First-principles data

According to N12, Rb₂HfBr₄I₂ [C2/m] (+2.4% uniaxial deformation along [010], cell otherwise fixed) has a calculated band gap of 2.73 eV.

According to HSE06 hybrid DFT, PbCd₄Te₄Se [Imm2] has a calculated band gap of 1.87 eV.

At the HSE06 hybrid DFT level, YLuNi2Sb2 [P-4m2] (2 + 2 superlattice) shows a calculated band gap of 0.38 eV.

According to r2SCAN+D3(BJ), Hf₂Zr₂Se₅Te₃ [Pm] has a calculated band gap of 0.00 eV.

At the HSE06 hybrid DFT level, Hf2TiC3 [I4/mmm] (on the lattice of Hf2ZrC3) shows a calculated band gap of 0.00 eV.

At the HSE06 hybrid DFT level, CdBiSbTe [R3m] shows a calculated band gap of 0.47 eV.

At the HSE06 hybrid DFT level, Ag₅Ge [Amm2] shows a calculated band gap of 0.00 eV.

According to HSE06 hybrid DFT, tungsten(III) chloride [R-3c] (remark: doubtful: a missing or small moment may come from starting with too little spin, or none) has a calculated band gap of 0.00 eV.

At the HSE06 hybrid DFT level, VMo [P4/mmm] (3 + 3 superlattice) shows a calculated band gap of 0.00 eV.

At the DFT-LDA level, Zr₄RuCu [Cmmm] shows a calculated band gap of 0.00 eV.

At the evGW@r2SCAN level, silver metaborate [C2/m] shows a calculated band gap of 4.28 eV.

At the optB88-vdW level, ordered Zr₂Se₀.₅S₀.₅ [C2/m] shows a calculated band gap of 0.00 eV.

At the HSE06 hybrid DFT level, YNbN2 [P63/mmc] shows a calculated band gap of 0.27 eV.

At the DFT (PBEsol) level, HfRu2Ti [P4/mmm] shows a calculated band gap of 0.00 eV.

At the DFT (PBEsol) level, ScPd₅As [P4/mmm] shows a calculated band gap of 0.00 eV.

According to GW (G₀W₀@r2SCAN), In₃Ga₂AlP₆ [C222] (in the In₃Ga₂AlAs₆ lattice) has a calculated band gap of 1.29 eV.